DFT results

ordered In0.4Ga0.6N in I-4m2 was studied in DFT-r2SCAN, where its unit-cell edge length a equals 3.306 Å and its unit-cell parameter c equals 23.68 Å.
KLiAgVO4 in I-4 was studied in TASK, where its electron effective mass equals 2.41 m₀.
Mg2HgS3 in Fdd2 was studied in PBEsol+D3, where its calculated bandgap energy equals 1.72 eV.
Se_{As} (next to 1 Ca, 3 Y and 2 Zr) in CaY2ZrAs4 in P2/m (sublattice concentration 1/16) was studied in PET-MAD-S 1.6 (machine-learned potential), where its energy of substitution equals -0.95 eV.
Within DFT-PBEsol, the Cs2SnBrI3 (100) surface in Immm (8.6 Å thick layer) is found to have a VBM depth below vacuum of 4.50 eV.
Within DFT-HSE06, Cu_{Nb} in fergusonite YNbO4 (sublattice concentration 1/4) is found to have an energy of substitution of 13.79 eV.
Cd_{Ag} (14-fold site) in Mg4Au2Ag3 in P-3m1 (sublattice concentration 1/12) was studied in DFT-r2SCAN, where its energy of substitution equals -0.05 eV.
Within MACE-MPA-0 (machine-learned potential), Ti substituting for Mn (5-fold site) in Mn3N2 in P4/mmm (1 in 24) is found to have an energy of substitution of -2.27 eV.
Fe5Si2Ge in I4/mmm was studied in DFT-PBEsol, where its formation energy per atom equals -0.38 eV per atom.
MgGaAlSeS2Te in P1 was studied in DFT-r2SCAN, where its compression modulus equals 40 GPa.
The (110) surface of CaLaZn in I4mm (5.1 Å film) was studied in SG4, where its E_vac − EF equals 2.93 eV.
Within DFT-PBEsol, V_{Nb}^{×} (14-fold site) in Ta2Nb2W7Mo in P3m1 (supercell size: 36 atoms) is found to have a DOS within ~0.4 eV of EF of 0.564 states/eV per atom.